At the RPBE level, a single Ta adatom at an A step (with a square microfacet) of Ru(0001) shows an energy at the lower step edge relative to the terrace of -1.131 eV. At the r²SCAN+rVV10 level, a single Cu adatom at a close-packed step on Cu(100) with 50% Ru in the edge row, at every other site (remark: the added element's arrangement is assumed) shows an energy at the lower step edge relative to the terrace of -0.506 eV. According to r²SCAN+rVV10, an Ir monomer at an A step, the kind with square microfacets, on Ir(111) has an energy at the lower step edge relative to the terrace of -1.717 eV. According to r²SCAN+rVV10, a single Rh adatom at a B step (with a triangular microfacet) of Rh(111) (remark: the slab's magnetism may be an artefact) has an energy at the lower step edge relative to the terrace of -0.982 eV. According to r²SCAN+rVV10, a single W adatom at a close-packed step of W(110) (remark: the slab's magnetism may be an artefact) has an energy at the lower step edge relative to the terrace of -0.594 eV. According to RPBE, a single Mo adatom at a close-packed step on Mo(110) with 50% Ta in the edge row, at every other site (remark: the added element's arrangement is assumed) has an energy at the lower step edge relative to the terrace of -0.606 eV. At the PBEsol level, a single Al adatom at a close-packed step of Al(100) shows an energy at the lower step edge relative to the terrace of -0.319 eV. According to PBEsol, a single Pd adatom at an A step (with a square microfacet) of Pd(111) has an energy at the lower step edge relative to the terrace of -0.859 eV. At the RPBE level, an isolated Ta adatom at the A-type step (square microfacet) of Co(0001) shows an energy at the lower step edge relative to the terrace of -0.833 eV. At the r²SCAN+rVV10 level, a single Ru adatom at a close-packed step of Ta(110) (remark: the program warned about an electronic state; the slab's magnetism may be an artefact) shows an energy at the lower step edge relative to the terrace of -0.788 eV. According to PBEsol, a single Os adatom at an A step (with a square microfacet) of Os(0001) has an energy at the lower step edge relative to the terrace of -1.635 eV. According to RPBE, an isolated Cu adatom at the A-type step (square microfacet) of Ni(111) has an energy at the lower step edge relative to the terrace of -0.617 eV.